First-principles data

hybrid DFT (HSE06) predicts that tetragonal CuZn2GaTe4 (P-42m, no. 111) has a net magnetic moment μ of 0.0 μB per atom. DFT (r2SCAN) gives monoclinic NbO2(OCN) (Cm, no. 8) an ε_inf of 3.81, a frequency of the lowest-lying optical mode of 100 1/cm, a frequency of the highest optical mode at the Γ point (LO–TO splitting included) of 2388 1/cm and a combined spectral width of the hyperbolic regions of 712 1/cm. PBE0 predicts that tetragonal HfMo2O8 (P4/nnc, no. 126) has a net magnetic moment μ of 0.0 μB per atom. DFT-PBEsol predicts that TiMoTc2 (Fm-3m) has a logarithmic average phonon frequency ω_log of 24.6 meV and a λ_ep⟨(ħω)²⟩ of 151 meV².